{"compound": "H/Si(001)-(2×1) (fully covered apart from the reacting sites)", "system": "band of the Si-Cl stretch of Cl bonded to Si (mixed with the motion of the slab's own bonds; one mode per cell) at the reacting site before the step Cl* + H* → HCl(g) (with one atom from each of two neighbouring top atoms that aren't dimerised (SiH-Cl and SiH-H); each site atom also has an outer H), 2.4 nm² cell", "method": "PBEsol", "remark": "not checked against measurements; rough, from few k-points", "in-plane infrared intensity Ix + Iy per cell [km/mol]": 8.0}
{"compound": "α-cristobalite SiO2(101) with 4.9 single silanols per nm²", "system": "band of the bend of OH bonded to Hf and Si (one mode per cell) at the reacting site before the step O-HfCl3* + H2O → O-HfCl2(OH)* + HCl (earlier: HfCl4 binds at O-H and loses Cl as HCl), 1.6 nm² cell", "method": "r2SCAN+rVV10", "remark": "not checked against measurements", "IIR per cell (E ⊥ surface) [km/mol]": 130}